Simulation summary

Formula & Space group & Case & Theory & Remark & Result & experiment \\
\hline
orthorhombic MoRh$_{2}$ & Cmcm & constrained to the MoPd$_{2}$ lattice & HISS & - & DOS within ~0.2 eV of E$_{F}$ 0.617 states/eV per atom & - \\
cubic Sc$_{2}$RuIr & Fm$\bar{3}$m & constrained to the Sc$_{2}$RuCo lattice & DFT (r2SCAN) & - & DOS within ~0.2 eV of E$_{F}$ 0.399 states/eV per atom; average Fermi velocity 8.285 10⁵ m/s & - \\
cubic W$_{3}$Mo$_{5}$ & Im$\bar{3}$m & constrained to the Nb$_{3}$Mo$_{5}$ lattice & DFT (LDA) & - & DOS within ~0.2 eV of E$_{F}$ 0.576 states/eV per atom & - \\
cubic Rh$_{2}$CuGa & Fm$\bar{3}$m & - & TM & - & DOS within ~0.2 eV of E$_{F}$ 0.963 states/eV per atom; average Fermi velocity 3.579 10⁵ m/s & - \\
orthorhombic Ta$_{3}$W & Immm & - & hybrid DFT (HSE06) & - & DOS within ~0.2 eV of E$_{F}$ 0.737 states/eV per atom; average Fermi velocity 5.831 10⁵ m/s & - \\
orthorhombic RuCu$_{3}$Al$_{2}$ & Cmmm & constrained to the NiCu$_{3}$Al$_{2}$ lattice & r2SCAN+rVV10 & - & DOS within ~0.2 eV of E$_{F}$ 0.450 states/eV per atom & - \\
rhombohedral Cd$_{4}$Se$_{3}$Te & R$\bar{3}$m & - & DFT-PBEsol & - & DOS within ~0.2 eV of E$_{F}$ 0.226 states/eV per atom & - \\
tetragonal SrNiSn$_{2}$Ge & I4mm & - & DFT (r2SCAN) & - & DOS within ~0.2 eV of E$_{F}$ 0.291 states/eV per atom; orientationally averaged unscreened plasma frequency 3.952 eV; ħω_p,ab 4.088 eV; intraband plasma energy for polarisation parallel to the c axis 3.664 eV; (ρλ)_avg over directions 22.43 10⁻¹⁶ Ω m²; ab-plane ρ × λ 22.22 10⁻¹⁶ Ω m² & - \\
trigonal W$_{3}$Cu$_{2}$Al$_{3}$ & P3m1 & - & vdW-DF & - & DOS within ~0.2 eV of E$_{F}$ 0.599 states/eV per atom & - \\
trigonal CoAuCu & P3m1 & under biaxial strain of +3% in the (11$\bar{2}$0) plane & DFT-PBEsol & - & DOS within ~0.2 eV of E$_{F}$ 0.976 states/eV per atom; average Fermi velocity 3.345 10⁵ m/s; spin polarisation in the vicinity of the Fermi level -68.35 %; maximum local spin moment 1.772 μ_B; E(ε) − E(0) 18.47 meV atom⁻¹; mean in-plane stress (negative in compression) 7.128 GPa & - \\
rock-salt TiC & - & +1.5% strain along the [001] axis, no transverse cell relaxation & HSE03 & - & DOS within ~0.2 eV of E$_{F}$ 0.105 states/eV per atom; E(ε) − E(0) 3.604 meV atom⁻¹; axial stress under uniaxial loading (tensile positive) 7.593 GPa & - \\
YGaH6 & R-3m & on the lattice of YRhH6 & rSCAN & - & DOS within ~0.2 eV of E$_{F}$ 0.067 states/eV per atom & - \\
orthorhombic HfZrCSi & Pmn2$_{1}$ & - & DFT (r2SCAN) & - & DOS within ~0.2 eV of E$_{F}$ 0.452 states/eV per atom & - \\
LaYAuGe & Amm2 & - & optB86b-vdW & - & DOS within ~0.2 eV of E$_{F}$ 0.692 states/eV per atom; average Fermi velocity 2.779 10⁵ m/s & - \\
tetragonal Y$_{2}$IrCuC & P4/mmm & constrained to the Y$_{2}$IrAuC lattice & DFT (LDA) & - & DOS within ~0.2 eV of E$_{F}$ 0.317 states/eV per atom & - \\
Cu2GeS3 & Imm2 & - & DFT-PBEsol & - & DOS within ~0.2 eV of E$_{F}$ 0.092 states/eV per atom; Hill shear modulus 34.82 GPa; modulus of elasticity (Hill average) 91.95 GPa; Hill-averaged Poisson ratio 0.320; v$_{L}$ (polycrystal) 5.375 km s⁻¹; polycrystalline transverse sound velocity 2.764 km s⁻¹ & Cu2GeS3 (high-temperature cubic, F-43m): longitudinal speed of sound = 5.66 km/s (polycrystal, ultrasonic) \\
orthorhombic V$_{3}$TiC$_{4}$ & Cmmm & - & DFT-PBEsol & - & DOS within ~0.2 eV of E$_{F}$ 0.501 states/eV per atom; Hill shear modulus 221.7 GPa; modulus of elasticity (Hill average) 538.1 GPa; Hill-averaged Poisson ratio 0.214; v$_{L}$ (polycrystal) 10.29 km s⁻¹; polycrystalline transverse sound velocity 6.211 km s⁻¹ & - \\
orthorhombic AlNb$_{2}$Mo$_{3}$ & Cmmm & - & DFT (r2SCAN) & - & DOS within ~0.2 eV of E$_{F}$ 0.739 states/eV per atom & - \\
tetragonal WMn$_{2}$Pt & P4/mmm & - & hybrid DFT (HSE06) & - & DOS within ~0.2 eV of E$_{F}$ 0.382 states/eV per atom; spin polarisation in the vicinity of the Fermi level 6.36 %; maximum local spin moment 3.359 μ_B & - \\
tetragonal Au$_{4}$Cu & I4/mmm & - & DFT-PBEsol & - & DOS within ~0.2 eV of E$_{F}$ 0.304 states/eV per atom; orientationally averaged unscreened plasma frequency 8.482 eV; ħω_p,ab 8.625 eV; intraband plasma energy for polarisation parallel to the c axis 8.188 eV; (ρλ)_avg over directions 8.537 10⁻¹⁶ Ω m²; ab-plane ρ × λ 8.157 10⁻¹⁶ Ω m² & - \\
tetragonal ZrNbSn & I4/mmm & under biaxial strain of +2% in the (110) plane & DFT-PBEsol & - & DOS within ~0.2 eV of E$_{F}$ 0.588 states/eV per atom; E(ε) − E(0) 16.38 meV atom⁻¹; mean in-plane stress (negative in compression) 6.030 GPa & - \\
tetragonal VOsPt$_{2}$ & P4/mmm & - & r2SCAN+rVV10 & - & DOS within ~0.2 eV of E$_{F}$ 0.661 states/eV per atom; average Fermi velocity 4.827 10⁵ m/s; spin polarisation in the vicinity of the Fermi level 33.62 %; maximum local spin moment 1.033 μ_B & - \\
monoclinic SnGe & C2/m & - & mBEEF & - & DOS within ~0.2 eV of E$_{F}$ 0.014 states/eV per atom & - \\
tetragonal MgHfCu$_{4}$Zn$_{2}$ & P4/mmm & - & hybrid DFT (HSE06) & - & DOS within ~0.2 eV of E$_{F}$ 0.268 states/eV per atom & - \\
tetragonal Cs$_{2}$ZnF$_{5}$ & P4/mmm & under biaxial strain of +1% in the (001) plane & r2SCAN+SOC & doubtful: the average over energy may be far from the value at the Fermi level itself, and can even change the other way & DOS within ~0.2 eV of E$_{F}$ 0.873 states/eV per atom & - \\
orthorhombic ZrHf$_{3}$CN$_{3}$ & Amm2 & - & rSCAN & - & DOS within ~0.2 eV of E$_{F}$ 0.253 states/eV per atom & - \\
L12 TiAl3 & Pm-3m & - & DFT (r2SCAN) & - & DOS within ~0.2 eV of E$_{F}$ 0.558 states/eV per atom; average Fermi velocity 5.277 10⁵ m/s & - \\
tetragonal Cr$_{2}$Zn & I4/mmm & constrained to the Cr$_{2}$Al lattice & optB86b-vdW & - & DOS within ~0.2 eV of E$_{F}$ 0.850 states/eV per atom; average Fermi velocity 2.116 10⁵ m/s & - \\
monoclinic MoTa$_{2}$VC$_{2}$ & Pm & - & DFT (r2SCAN) & - & DOS within ~0.2 eV of E$_{F}$ 0.429 states/eV per atom; orientationally averaged unscreened plasma frequency 4.026 eV; (ρλ)_avg over directions 14.17 10⁻¹⁶ Ω m² & - \\
cubic Y$_{3}$GaN & Pm$\bar{3}$m & - & DFT (r2SCAN) & - & DOS within ~0.2 eV of E$_{F}$ 0.375 states/eV per atom; orientationally averaged unscreened plasma frequency 3.263 eV; (ρλ)_avg over directions 22.30 10⁻¹⁶ Ω m² & - \\
tetragonal Nb$_{2}$AlMo & P4/mmm & - & DFT (LDA) & - & DOS within ~0.2 eV of E$_{F}$ 0.780 states/eV per atom; average Fermi velocity 3.407 10⁵ m/s & - \\
tetragonal Pd$_{3}$Cd$_{2}$ & I4/mmm & - & hybrid DFT (HSE06) & - & DOS within ~0.2 eV of E$_{F}$ 0.236 states/eV per atom & - \\